- KTlBr2 (space group P4/mmm, tetragonal): HSE06 (remark: doubtful: it includes the strain energy of another functional's geometry) energy of mixing from KBr and TlBr in the Fm-3m structure -4.462 meV/atom